Simulation summary

the reaction CH2CHCH2* + O* → CH2CHCH* + OH* on Rh(100)
functional: RPBE//rev-vdW-DF2
activation barrier from the separately adsorbed reactants: 1.13 eV

Al(N(CH$_{3}$)$_{2}$)2(ads) + CuI(ads) → Al(N(CH$_{3}$)$_{2}$)2I(ads) + Cu(ads) on η2-CuAl(001) with mixed Al/Cu termination, axes b < c < a
functional: optB88-vdW//rev-vdW-DF2
remark: the same calculation in rev-vdW-DF2 missed its lab check
activation barrier from the separately adsorbed reactants: 0.77 eV

reaction SiH4* + F* → SiH3* + HF* on Ru/Si-terminated CsCl-type RuSi(110) precovered with 12.3 F per nm², A = 0.97 nm²
functional: optB88-vdW//rev-vdW-DF2
remark: the same calculation in rev-vdW-DF2 missed its lab check on clean surfaces' barriers; the surface itself rearranges; the layer rearranges into a lower form than its reference; an adsorbed state may be short-lived; only a state on top of the layer, and a chemisorbed one may have been missed; it may split as it lands; the layer has a lower arrangement that the search missed; may include a further rebuilding of the surface
activation barrier from the separately adsorbed reactants: 1.85 eV

reaction TiCp2* + H* → Ti(Cp)* + CpH* on Si/Ti-terminated C54-TiSi2(131) (axes a < b < c)
functional: optB88-vdW//rev-vdW-DF2
remark: the same calculation in rev-vdW-DF2 missed its lab check; an adsorbate's ring lies on the surface, and has nearly left its metal; only an estimate, as no saddle converged
activation barrier from the separately adsorbed reactants: 1.94 eV

elementary step Si$_{2}$H$_{6}$(ads) + I(ads) → SiH$_{3}$SiH$_{2}$(ads) + HI(ads) on Si-terminated Mo$_{3}$Si(110) at a precoverage of 5.9 I nm⁻², A = 1.35 nm²
functional: rev-vdW-DF2
remark: this method missed its lab check on clean surfaces' barriers; it may split as it lands; the barrier may be too high, as the path starts above the reactants' lowest state; the layer rearranges into a higher form than its reference, and a lower one may exist
activation barrier from the separately adsorbed reactants: 1.33 eV

ScBr$_{3}$* + H* → ScBr$_{2}$* + HBr* on ScSi(010) (axes c < a < b) with mixed Sc/Si termination
functional: r2SCAN+rVV10//rev-vdW-DF2
remark: the same calculation in rev-vdW-DF2 missed its lab check; the path's real top is probably higher; probably too high; only an estimate, as no saddle converged; the top lies below the separated reactants or products
activation barrier from the separately adsorbed reactants: 2.94 eV

reaction Ni(Me-amd)2* + O* → Ni(CH3NC(CH3)NCH2)(Me-amd)* + OH* on Ni(111), Me-amd: N,N'-dimethylacetamidinate
functional: RPBE//rev-vdW-DF2
remark: the barrier may be too low, as DFT didn't follow the whole path
activation barrier from the separately adsorbed reactants: 1.23 eV

reaction Mo(CH2CHCH2)Cp(CO)2* + O* → Mo(CH2CHCH2)Cp(CO)* + CO2* on Mo(111)
functional: rev-vdW-DF2
remark: this method missed its lab check; the barrier may be far too high, as the path may not begin at the reactant's lowest pose; only an estimate, as no saddle converged
activation barrier from the separately adsorbed reactants: 1.95 eV

CH$_{3}$OH* + F* → CH$_{3}$O* + HF* on Ru(0001) (11.8 F/nm² precoverage), A = 1.02 nm²
functional: r2SCAN+rVV10//rev-vdW-DF2
remark: the same calculation in rev-vdW-DF2 missed its lab check on clean surfaces' barriers; only an estimate, as no saddle converged
activation barrier from the separately adsorbed reactants: 0.67 eV

the reaction Al(CH3)2Cl* + ZrCl4* → Al(CH3)2Cl2* + ZrCl3* on Al-terminated D023-ZrAl3(110)
functional: rev-vdW-DF2
remark: this method missed its lab check; the saddle is only one stage's, and another may be higher; DFT didn't follow the whole path
activation barrier from the separately adsorbed reactants: 1.29 eV

surface reaction WF$_{6}$(ads) + H(ads) → WF$_{5}$(ads) + HF(ads) on W(110)
functional: rev-vdW-DF2
remark: this method missed its lab check; an adsorbed state has a lower form, perhaps behind a barrier; only an estimate, as no saddle converged; further bonds break past the saddle
activation barrier from the separately adsorbed reactants: 0.77 eV

the reaction Al(C2H5)2* + NiCl2* → Al(C2H5)2Cl* + NiCl* on Al-terminated NiAl(100)
functional: rev-vdW-DF2
remark: this method missed its lab check
activation barrier from the separately adsorbed reactants: 0.56 eV

N$_{2}$H$_{4}$* + Br* → NH$_{2}$NH* + HBr* step on the (100) surface of HfN with mixed Hf/N termination
functional: r2SCAN+rVV10//rev-vdW-DF2
remark: the same calculation in rev-vdW-DF2 missed its lab check; freeing the products takes more than this barrier; the path's real top is probably higher; probably too high; only an estimate, as no saddle converged; a reactant or product has no intact minimum
activation barrier from the separately adsorbed reactants: 1.81 eV

the reaction Ni(CH2CHCH2)2* + H* → Ni(CH2CHCH2)* + CH3CHCH2* on Al-terminated Ni2Al3(10-11)
functional: rev-vdW-DF2
remark: this method missed its lab check; a lower path, on which other bonds change too, may exist; an earlier saddle may be higher
activation barrier from the separately adsorbed reactants: 1.33 eV

surface reaction CH$_{2}$CHCH$_{2}$(ads) + O(ads) → CH$_{2}$CHCH(ads) + OH(ads) on Ir(100)
functional: optB88-vdW//rev-vdW-DF2
remark: the same calculation in rev-vdW-DF2 missed its lab check
activation barrier from the separately adsorbed reactants: 0.96 eV

MoI$_{4}$* + SiCl$_{3}$* → MoI$_{3}$* + SiCl$_{3}$I* on Mo/Si-terminated t-MoSi$_{2}$(110)
functional: r2SCAN+rVV10//rev-vdW-DF2
remark: the same calculation in rev-vdW-DF2 missed its lab check; the top lies below the separated reactants or products
activation barrier from the separately adsorbed reactants: 0.82 eV

*Al(CH3)2 + *RuCl2(CO)3 → *Al(CH3)2Cl + *RuCl(CO)3 on the mixed Al/Ru-terminated RuAl(110) surface
functional: RPBE//rev-vdW-DF2
remark: the saddle is only one stage's, and another may be higher; the barrier may be too low, as DFT didn't follow the whole path; the barrier may be far too high, as the path may not begin at the reactant's lowest pose; DFT didn't follow the whole path
activation barrier from the separately adsorbed reactants: 2.49 eV

MoBr$_{4}$* + SiH$_{3}$* → MoBr$_{3}$* + SiH$_{3}$Br* step on the (110) surface of Mo$_{5}$Si$_{3}$ with Si termination
functional: rev-vdW-DF2
remark: this method missed its lab check; close to its periodic image, so may depend on the cell's size
activation barrier from the separately adsorbed reactants: 1.22 eV

reaction H2* + F* → HF* + H* on Si-terminated ZrSi2(021) (axes c < a < b)
functional: optB88-vdW//rev-vdW-DF2
remark: the same calculation in rev-vdW-DF2 missed its lab check
activation barrier from the separately adsorbed reactants: 1.16 eV

the reaction TiCl4* + Al* → TiCl3* + AlCl* on Al-terminated Al3Ti(110) precovered with 17.1 Al per nm², 1.4 nm² cell
functional: optB88-vdW//rev-vdW-DF2
remark: the same calculation in rev-vdW-DF2 missed its lab check on clean surfaces' barriers; includes a transfer of charge that depends on the cell, and is probably overstated; the surface itself rearranges; the layer rearranges into a higher form than its reference, and a lower one may exist; the path may rise further; only an estimate, as no saddle converged
activation barrier from the separately adsorbed reactants: 0.37 eV

elementary step Si$_{3}$H$_{8}$(ads) + I(ads) → SiH$_{3}$SiH$_{2}$SiH$_{2}$(ads) + HI(ads) on Si-terminated TaSi$_{2}$(10$\bar{1}$2) at a precoverage of 6.5 I nm⁻², A = 1.53 nm²
functional: optB88-vdW//rev-vdW-DF2
remark: the same calculation in rev-vdW-DF2 missed its lab check on clean surfaces' barriers; the surface itself rearranges; an adsorbed state may be short-lived; it may split as it lands; the barrier may be too high, as the path starts above the reactants' lowest state; the layer rearranges into a higher form than its reference, and a lower one may exist; the search may have missed a lower arrangement of the layer; a lower path, on which other bonds change too, may exist
activation barrier from the separately adsorbed reactants: 2.45 eV

reaction of adsorbed cyclo[CCHCH$_{2}$CHCCHCH$_{2}$CH] with adsorbed O to adsorbed cyclo[CCCH$_{2}$CHCCHCH$_{2}$CH] and OH on Pt(111)
functional: RPBE//rev-vdW-DF2
activation barrier from the separately adsorbed reactants: 1.51 eV